crystal, case, theory, remark, result
Zr diffusion along the coincidence interface between Cu (111) and the Ta-terminated (0001) face of WC-type TaN, "lattices matched 4:3 by surface cells, in-plane rotation 30°, TaN lattice strained to fit by -0.6% and -0.6%", RPBE, the same calculation in r2SCAN missed its lab check; an idealized interface, migration energy of the Zr–vacancy pair on Cu sites along [-101] 0.65 eV; migration energy of the Zr–vacancy pair on Cu sites along [1-21] 0.65 eV
Zr GB diffusion in fcc Cu (along the Σ3(112)[1-10] STGB), -, RPBE, the same calculation in r2SCAN missed its lab check, migration energy of the Zr–vacancy pair on Cu sites along [1-10] 0.64 eV; migration energy of the Zr–vacancy pair on Cu sites along [11-1] 1.16 eV; migration energy of the Zr interstitial or interstitialcy along [1-10] 0.74 eV; migration energy of the Zr interstitial or interstitialcy along [11-1] 1.16 eV